First-principles data

| crystal | symmetry | system | method | remark | result |
|---|---|---|---|---|---|
| 4H-SiC | P63mc | Al on C's site, on the quasi-cubic site of C, net spin 0 μB at charge +5 and 1 μB at charge +4 | HSE06 | it has rearranged away from the named sites; an unsure charge correction; such values missed their lab check | emission width at 0 K (electron capture at charge +5) 0.39 eV |
| gas-phase reaction Si(CH3)2(N(CH3)2)2 + Si(OH)3(Si(OH)3) → Si(CH3)2(N(CH3)2)(Si(OH)3) + Si(OH)3(N(CH3)2) | - | second reactant: a molecular model of an oxygen vacancy, which is an Si-Si bond; surface modeled: silica | PW6B95-D3(BJ)//ωB97X-D3(BJ) | not checked against measurements | reaction enthalpy at 298 K -7.1 kJ/mol |
| oxidation of the Si–H bond in the silicon cluster model SiH(SiH3)(OH)–H by aqueous H2O2 | - | 1 M etchant, 3 extra explicit solvent waters, competing path to the lowest found, oxidation in multiple steps | LC-ωPBE-D3(BJ)/SMD//B3LYP-D4 | this method missed its lab check | Gibbs energy barrier at 25 °C (largest rise from the reactants or any minimum reached first) 151.2 kJ/mol |
| Al(CH3CH(CH2)CH3)3(a) + ZrF4(a) → Al(CH3CH(CH2)CH3)3F(a) + ZrF3(a) on Al-terminated D023-ZrAl3 (110) | - | - | harmonic transition-state theory on r2SCAN+rVV10//rev-vdW-DF2 | the same calculation in rev-vdW-DF2 missed its lab check on barriers; the path may rise further; only an estimate, as no saddle converged; a reactant or product has no intact minimum | log10 of the backward rate constant in s⁻¹ (300 °C, per site at unit coverages) 2.0 |
| amorphous In-Ga-Zn oxide (In:Ga:Zn = 4:2:3) | - | O atom (bonded to 1 In, 1 Ga and 1 Zn; 2.96 Å from the defect) at an O vacancy (charge +2; the missing O was bonded to 2 In, 1 Ga and 1 Zn; nearest metals In at 2.1 Å, Zn at 2.3 Å, Ga at 2.5 Å, In at 2.7 Å and In at 3.4 Å) | r²SCAN | not checked against measurements; a learned potential made the glass; without the cell's charged background, about 0.2 eV higher per unit of positive charge; with the core hole its sign may differ | initial-state O 1s binding-energy shift (relative to its element's mean in the defect-free film) -0.30 eV; initial-state O 1s binding-energy shift (relative to the same atom without the defect) -0.21 eV |
| a-InGaO (In:Ga = 1:1) | - | Ga atom (neighbours O at 1.81, 1.83, 1.85 and 1.87 Å; nearest metal Ga at 2.95 Å; 2.35 Å from the defect) at interstitial H (charge +1; as a hydroxyl; nearest metals Ga at 2.3 Å, Ga at 2.4 Å, Ga at 2.7 Å, Ga at 2.8 Å and In at 2.9 Å) | LAK ΔSCF on r2SCAN geometries | not checked against measurements; a learned potential made the glass; without the cell's charged background, about 0.2 eV higher per unit of positive charge | core-level Ga 2p binding-energy shift (relative to its element's mean in the defect-free film) 0.71 eV |
| monoclinic zirconium dioxide | P21/c, No. 14 | Ag-on-Zr substitution, net magnetization 1 μB (q = +2), 0 μB (q = +1), metastable geometry for q = +1 | HSE06 | the same atoms are lower as another defect; the host itself traps this carrier about as well | transition level above valence band (+2/+1) 0.35 eV; transition level below conduction band (+2/+1) 4.94 eV |
| amorphous In-Zn oxide (In:Zn = 5:1) | - | H atom (of a hydroxyl; nearest O at 0.971 and 2.45 Å; its O has In at 2.24 Å (which has 6 O), In at 2.37 Å (6 O), In at 2.46 Å (6 O)) at interstitial H (charge +1; as a hydroxyl; nearest metals In at 2.7 Å, Zn at 2.7 Å, In at 2.8 Å, In at 2.9 Å and In at 3.2 Å) | HSE06 on r2SCAN geometries | such values missed their lab check, which had only other elements; a learned potential made the glass; includes a lasting rearrangement of the glass | quadrupole coupling C_Q of ²H 0.292 MHz; field-gradient asymmetry η 0.02 |
| B-niobium(V) oxide | - | Be-on-Nb substitution | G₀W₀@r2SCAN + r2SCAN relaxation energies | a charge may not be stable; the host's gap is unsure; the carriers probably lie mostly on the host's atoms; a doubtful quasiparticle; not converged with the cell's size; not checked against measurements | transition level above valence band (+2/+1) 0.61 eV |
| amorphous In-Ga oxide (In:Ga = 1:5) | - | O atom (neighbours Ga at 1.84 Å (which has 4 O), Ga at 1.89 Å (4 O), In at 2.20 Å (5 O); 2.44 Å from the defect) at an O vacancy (charge +2; the missing O was bonded to 3 Ga; nearest metals Ga at 2.1 Å, Ga at 2.6 Å, Ga at 2.7 Å, Ga at 3.1 Å and Ga at 3.4 Å) | r2SCAN with half a core hole | such values missed their lab check; a learned potential made the glass; includes a lasting rearrangement of the glass | shift of the onset of the O K-edge absorption (relative to the same atom without the defect) 0.48 eV; shift of the centroid of the O K-edge absorption (relative to the same atom without the defect) -0.37 eV |
| α-Al2O3 | R-3c | Hf on Al's site next to a vacancy of Al, charge -1, spin 1/2, about C1 symmetry, nucleus: Al with 6 O at 1.85 to 1.94 Å, 1.89 Å from the atom with the most spin | PBEsol on HSE06 geometries | the isotropic part lacks core polarization | isotropic ²⁷Al hyperfine coupling a -15.1 MHz; axial ²⁷Al hyperfine coupling b (A∥ = a + 2b) 0.74 MHz |
| isolated palladium adatom on a two-layer pseudomorphic palladium film on the (110) surface of tungsten | - | - | PBEsol | the same calculation in r2SCAN+rVV10 missed its lab check on metal adatoms; the added element's arrangement is assumed | adsorption energy from the free atom (negative if bound) -3.521 eV |